Computed values

Crystal	System	Functional	Remark	Result
amorphous In-Ga oxide (In:Ga = 1:5)	Ga atom (bonded to 4 O; 3.87 Å from the defect) at an O vacancy holding two H (charge 0; as two H on metals; the missing O was bonded to 3 Ga; nearest metals Ga at 1.9 Å, Ga at 2.0 Å, Ga at 2.1 Å, Ga at 3.7 Å and Ga at 3.9 Å)	HSE06 on r2SCAN geometries	such values missed their lab check; a learned potential made the glass	nuclear quadrupole coupling constant C_Q of ⁷¹Ga 24.6 MHz
amorphous 1:4:1 indium-gallium-zinc oxide	Ga atom (bonded to 4 O; 3.19 Å from the defect) at interstitial H (charge -1; as a hydroxyl; nearest metals Ga at 2.4 Å, Ga at 2.4 Å, Ga at 2.5 Å, In at 2.6 Å and Ga at 2.8 Å)	r²SCAN	such values missed their lab check; a learned potential made the glass; metals trap two of the electrons, and in HSE06 such forms are almost never as stable as charge +1; includes a lasting rearrangement of the glass	nuclear quadrupole coupling constant C_Q of ⁷¹Ga 19.0 MHz; EFG tensor asymmetry 0.16
amorphous GaZnO_x (Ga/Zn = 5/1)	Ga atom (bonded to 5 O at 1.86 to 2.08 Å), defect-free, melt-quenched sample 5	HSE06 on r2SCAN geometries	such values missed their lab check; a learned potential made the glass	nuclear quadrupole coupling constant C_Q of ⁷¹Ga -19.9 MHz
amorphous InGaO_x (In/Ga = 1/2)	Ga atom (bonded to 4 O; 3.69 Å from the defect) at an O vacancy holding two H (charge +2; as one H on metal and a hydroxyl; the missing O was bonded to 2 In and 1 Ga; nearest metals Ga at 1.9 Å, In at 2.7 Å, Ga at 3.0 Å, Ga at 3.2 Å and In at 3.4 Å)	HSE06 on r2SCAN geometries	such values missed their lab check; a learned potential made the glass	nuclear quadrupole coupling constant C_Q of ⁷¹Ga -17.1 MHz
amorphous Ga2O3	Ga atom (bonded to 5 O; 3.34 Å from the defect) at interstitial H (charge +1; as a hydroxyl; nearest metals Ga at 2.3 Å, Ga at 2.4 Å, Ga at 2.7 Å, Ga at 2.7 Å and Ga at 3.0 Å)	r²SCAN	such values missed their lab check; a learned potential made the glass	nuclear quadrupole coupling constant C_Q of ⁷¹Ga -6.1 MHz; EFG tensor asymmetry 0.40
amorphous GaZnO_x (Ga/Zn = 2/1)	Ga atom (neighbours O at 1.83, 1.83, 1.85 and 1.89 Å; nearest metal Ga at 2.85 Å; 3.35 Å from the defect) at interstitial H (charge +1; as a hydroxyl; nearest metals Zn at 2.4 Å, Ga at 2.5 Å, Ga at 2.8 Å, Ga at 2.8 Å and Ga at 2.9 Å)	r²SCAN	such values missed their lab check; a learned potential made the glass; includes a lasting rearrangement of the glass	nuclear quadrupole coupling constant C_Q of ⁷¹Ga 16.4 MHz; EFG tensor asymmetry 0.83
amorphous 2:3:1 indium-gallium-zinc oxide	Ga atom (bonded to 5 O at 1.83 to 2.06 Å), defect-free, melt-quenched sample 3	HSE06 on r2SCAN geometries	such values missed their lab check; a learned potential made the glass	nuclear quadrupole coupling constant C_Q of ⁷¹Ga 8.6 MHz
amorphous InGaO_x (In/Ga = 1/1)	Ga atom (bonded to 5 O at 1.84 to 2.00 Å), defect-free, melt-quenched sample 5	r²SCAN	such values missed their lab check; a learned potential made the glass	nuclear quadrupole coupling constant C_Q of ⁷¹Ga 7.7 MHz; EFG tensor asymmetry 0.28